Simulation summary

Crystal & Space group & Case & Functional & Remark & Substitution energy [eV] \\
\hline
Na$_2$PSe$_3$ & No. 64 & Si$_\text{P}$, substituted fraction x = 1/4 & SevenNet-0 (machine-learned potential) & - & -0.50 \\
fluorite-type cobalt disilicide & No. 225 & Fe$_\text{Si}$, substituted fraction x = 1/32 & SevenNet-0 (machine-learned potential) & - & -0.14 \\
Ca3LaTi4O12 & Pm & Hf substituting for Ti (site 2 of 2), 1 in 8 & r²SCAN & doubtful: two programs disagree under PBEsol & -0.57 \\
ZnRuMnV & No. 216 & Pd$_\text{Ru}$, substituted fraction x = 1/8 & SevenNet-0 (machine-learned potential) & - & -0.20 \\
HgMgTe$_2$ & No. 156 & Ag$_\text{Mg}$, substituted fraction x = 1/9 & GGA-PBEsol & - & 2.09 \\
CoFe$_4$Ge$_2$ & No. 166 & Al$_\text{Fe}$ (next to 3 Co, 7 Fe and 4 Ge), substituted fraction x = 1/16 & PET-OMat-S (machine-learned potential) & - & 0.14 \\
Hg$_3$Cd$_4$MgS$_8$ & No. 156 & Zn$_\text{Hg}$ (site 3 of 3), substituted fraction x = 1/9 & r²SCAN & - & -1.47 \\
PbHgNaSb & No. 216 & Sn$_\text{Sb}$, substituted fraction x = 1/8 & HSE & doubtful & 0.63 \\